Crystal & Space group & Functional & Result \\
\hline
hexagonal Ge4 Rh6 Sm1 & P-6m2 & r²SCAN & bulk modulus 196 GPa \\
Sn$_{5}$CaSe$_{6}$ & No. 12 & r2SCAN+rVV10 & energy above the hull (EAH) 54 meV/atom; cohesive energy per atom 3.71 eV/atom; ρ$_{calc}$ 5.69 g/cm³; E$_{form}$ (SOC) -0.724 eV/atom \\
Os$_{2}$Sr$_{6}$ON$_{6}$ & No. 148 & r²SCAN & Sr-4d N(E$_{F}$) per eV per Sr atom 0.12; Os-5d N(E$_{F}$) per eV per Os atom 0.95; O-2p N(E$_{F}$) per eV per O atom 0.014; N-2p N(E$_{F}$) per eV per N atom 0.29 \\
Ga$_{2}$Rh$_{5}$Fe & No. 139 & r²SCAN & N(E$_{F}$) 0.65 per eV per atom \\